Simulation summary

Mg2SnBeSe4 (C2/m)
functional: PET-OMat-S+D3(BJ) (machine-learned potential)
bulk modulus B: 64 GPa

ScB4P5 (I-4, no. 82)
functional: PET-MAD-S 1.6+D3(BJ) (machine-learned potential)
bulk modulus B: 122 GPa